First-principles data

HSE06 predicts that interstitial O near the a-La₂O₃/a-SiO₂ interface (1.8 Å from interface 1 in a-La₂O₃, bonded to 4 La for q = +2 and to 4 La for q = -2) (remark: one site in one model; a metastable level; the defect moves or rebonds away from this site; not converged with the cell's size; this method missed its lab check; includes rebonding) has a vertical transition level relative to the a-La₂O₃ valence band maximum, q = +1 → 0 of 2.91 eV, an E(q = 0, geometry of q = +1) − E(q = 0, relaxed geometry) of 2.09 eV and a ΔQ = (Σ mi ΔR_i²)^½ between charge states +1 and 0 of 12.6 amu^½ Å.